{"compound": "Sr2Cu3O4Br2", "space_group": "I4/mmm, no. 139", "method": "r2SCAN meta-GGA", "incompressibility [GPa]": 63}
{"compound": "Ta2Nb2Tc", "space_group": "I4/mmm, no. 139", "method": "r2SCAN meta-GGA", "density of states at the Fermi energy [per eV per atom]": 0.72}
{"compound": "Sr2Mn3O8", "space_group": "C2/m, no. 12", "method": "r2SCAN+U", "electron effective mass [m_0]": 3.90}
{"compound": "Ca2Zn6Si3", "space_group": "P-62m, no. 189", "method": "r2SCAN meta-GGA", "incompressibility [GPa]": 73}